Simulation summary

When C₇H₆N₄Se [P1̄] is calculated with HSE06+D3(BJ) (remark: doubtful), the average electron effective mass is 4.23 m₀.